1. isolated neutral Na–Hf atom pair, zero of energy at infinitely separated atoms, lowest electronic state obtained: scalar-relativistic LDA (remark: not checked against measurements; lacks spin-orbit coupling, which matters here) interaction energy (0.9 Å apart) 135.9 eV, interaction energy (1 Å apart) 89.18 eV, interaction energy (1.1 Å apart) 59.36 eV, interaction energy (1.2 Å apart) 39.76 eV, interaction energy (1.3 Å apart) 26.57 eV, interaction energy (1.4 Å apart) 17.88 eV
2. bond scission in a free FeF$_2$(CO)$_2$ molecule to form FeF$_2$(CO) and CO: r2SCAN-D4//ωB97X-D3(BJ) (remark: not checked against measurements) bond dissociation energy at 0 K 0.72 eV
3. surface decomposition of TiCl$_4$* to TiCl$_3$* + Cl* on the Si termination of TiSi$_2$(111) in the C54 phase: rev-vdW-DF2 (remark: this method puts whole depositions too far uphill) reaction energy (each species adsorbed separately) -0.07 eV
4. wurtzite AlN with Li on 4.17% of the cation sites and Ta on 4.17% of the cation sites, stress-free, one quasi-random Al44Li2Ta2N48 cell: r2SCAN+rVV10 mean Bader charge of Al 2.50 e, mean Bader charge of Li 0.87 e, mean Bader charge of Ta 2.53 e, mean Bader charge of N -2.43 e
5. amorphous In-Ga-Zn oxide (In:Ga:Zn = 2:1:3), O atom (bonded to 3 In and 1 Ga; to 2 In and 1 Ga without the defect; 2.68 Å from the defect) at an O vacancy holding two H (charge 0; as two H on metals; the missing O was bonded to 1 In, 1 Ga and 2 Zn; nearest metals Ga at 1.9 Å, Zn at 2.1 Å, Zn at 2.1 Å, In at 2.4 Å and Zn at 3.3 Å): LAK on r2SCAN geometries (remark: such values missed their lab check; a learned potential made the glass; the sign means little, as η is near 1) quadrupole coupling C_Q of ¹⁷O 2.96 MHz
6. H2O adsorbed on Al/Rh-terminated RhAl(110): optB88-vdW//rev-vdW-DF2 (remark: the same calculation in rev-vdW-DF2 missed its lab check) adsorption energy (negative if bound) -0.55 eV
7. gaseous SiCl2(SMe), name: dichloro(methanethiolato)silicon: ωB97X-D3(BJ) Hirshfeld charge on the Si atom 0.24 e, least positive Hirshfeld charge on one Cl atom -0.12 e, most positive Hirshfeld charge on one Cl atom -0.11 e, Hirshfeld charge on the methanethiolato ligand -0.02 e, Hirshfeld spin population on the Si atom 0.63, lowest Hirshfeld spin population on one Cl atom 0.09
8. Ir(111), with a quarter layer of O in fcc hollows (2×2), C atom (in C9H15Pt; bonded to 3 H and Pt; 4.0 Å above the adsorbate-free surface's top heavy atom; one of 2 alike) of the adsorbed product of the step Pt(MeCp)Me3 → C9H15Pt* + H* (Pt(MeCp)Me3 dissociates at a C-H bond of the ring's methyl), coverage 0.98 per nm²: PBEsol ΔSCF on r2SCAN+rVV10 geometries (remark: its lab check passed, but had no case like this; the product may have lower forms; a charge-transfer final state, so the main line may lie higher) core-level C 1s binding energy (from the Fermi level, calibrated to one measured line) 283.99 eV